[HSE06] B4 zinc oxide, oxygen–zinc divacancy (V(O)–V(Zn)), charge +1, spin 1/2, about C1 symmetry, nucleus: Zn with 4 O at 1.93 to 2.00 Å, 2.0 Å from the atom with the most spin, the higher in isotropic coupling's size of 2 such: ⁶⁷Zn quadrupolar coupling constant C_Q = 15.3 MHz, electric field gradient asymmetry parameter = 0.16, net unpaired spin inside the atomic Voronoi polyhedron = 0.009 electrons, s contribution to the site's PAW-sphere spin magnetisation = -0.005 electrons, PAW-sphere p spin population of the atom = -0.006 electrons, atomic d spin population ρ_d (PAW sphere) = 0.019 electrons